Computed values

## a-Al2O3 with F coverage of 7.2 nm⁻², F atom (bonded to Xe, and to Al of the surface) of intact adsorbed XeF2, adsorbate coverage of 0.90 per nm²
PBEsol ΔSCF on r²SCAN+rVV10 geometries results
remark: not checked against measurements; one small patch, and a learned potential made the glass; the surface is metastable, as it has a lower form; at best metastable, as a reacted form is lower; less sure, as electrons probably drifted into a level that the hole pulls down
chemical shift ΔEb of the fluorine 1s binding energy relative to fluorine bonded to xenon in XeF2 vapour: 1.22 eV

## AlB2-type Ga2Ca [P6/mmm], r2SCAN-optimized geometry
HSE06 results
remark: the lattice has imaginary phonons at 295 K in one or more functionals
ballistic conductance per unit area across the (0001) plane: 0.487 ×10¹⁵ S/m²
ballistic conductance per unit area across the (10-10) plane: 0.437 ×10¹⁵ S/m²
ballistic conductance per unit area across the (11-20) plane: 0.439 ×10¹⁵ S/m²
ballistic conductance per unit area across the (10-11) plane: 0.459 ×10¹⁵ S/m²